DFT results

B19 MoPt, uniaxial strain ε = +1% along [001] / DFT-PBEsol / D(E) averaged from about 0.2 eV below to about 0.2 eV above EF: 0.724 states/eV per atom / Fermi velocity averaged over the Fermi surface: 3.764 10⁵ m/s / ΔE vs. the undeformed cell: 1.917 meV/atom / uniaxial stress σ (positive in tension): 4.232 GPa
TaTiSi [I4/mmm] / DFT-HSE06 / D(E) averaged from about 0.2 eV below to about 0.2 eV above EF: 0.410 states/eV per atom / Voigt–Reuss–Hill shear modulus: 97.03 GPa / Young's modulus E in the Hill approximation: 248.7 GPa / elastic constant C11: 259.6 GPa / elastic constant C12: 169.1 GPa / elastic constant C13: 118.6 GPa
Mg2Pd3Sb [P-3m1], +2.4% biaxial strain in the (0001) plane / DFT-r2SCAN / D(E) averaged from about 0.2 eV below to about 0.2 eV above EF: 0.334 states/eV per atom / average in-plane normal stress (+ tensile, − compressive): 4.638 GPa
Li3Tl [Fm-3m], under biaxial strain of +1% in the (111) plane, other dimensions fixed / WC / D(E) averaged from about 0.2 eV below to about 0.2 eV above EF: 0.396 states/eV per atom / Fermi velocity averaged over the Fermi surface: 8.383 10⁵ m/s